Calculated properties

tetragonal AuInSc2 (P4/mmm, #123), pressurized to 2 GPa
functional: DFT (r2SCAN)
change in volume: -2.151 %

tetragonal Au3Hf2Mg (P4/mmm, #123), pressurized to 5 GPa
functional: DFT (r2SCAN)
change in volume: -3.853 %

rhombohedral C3Nb3Zr (R3m, #160), pressurized to 1.5 GPa
functional: DFT (r2SCAN)
change in volume: -0.676 %

BeZn2Te3 (P3m1), at 1 GPa
functional: hybrid DFT (HSE06)
change in volume: -1.859 %

trigonal ordered In0.5Ga0.5P (P3m1, #156), pressurized to 0.5 GPa
functional: DFT (PBEsol)
change in volume: -0.666 %

LaLuZrGa2 (I-4m2), at 4 GPa
functional: DFT (r2SCAN)
change in volume: -5.085 %

hexagonal HfTe (P-6m2, #187), pressurized to 8 GPa
functional: DFT (r2SCAN)
change in volume: -6.447 %

SiSe2 (I-42d), at 6 GPa
functional: DFT (r2SCAN)
change in volume: -15.86 %

rhombohedral ordered InAs0.8Sb0.2 (R3m, #160), pressurized to 0.5 GPa
functional: DFT (r2SCAN)
change in volume: -0.903 %

hexagonal ordered GaTe0.5S0.5 (P6_3mc, #186), pressurized to 4 GPa
functional: HSE06+D3
change in volume: -12.04 %

rhombohedral AlBiF6 (R-3, #148), pressurized to 4 GPa
functional: hybrid DFT (HSE06)
change in volume: -17.64 %

trigonal PtSe6SnTi (P312, #149), pressurized to 3 GPa
functional: r2SCAN+rVV10
change in volume: -8.080 %

hexagonal LiO (P-6m2, #187), pressurized to 4 GPa
functional: DFT (r2SCAN)
change in volume: -4.101 %

Mg2STe (P3m1), at 1 GPa
functional: DFT (r2SCAN)
change in volume: -2.074 %

tetragonal Br2PSbSr4 (I-4m2, #119), pressurized to 2 GPa
functional: DFT (r2SCAN)
change in volume: -6.074 %

rhombohedral MgN2Ti (R-3m, #166), pressurized to 3 GPa
functional: hybrid DFT (HSE06)
change in volume: -1.292 %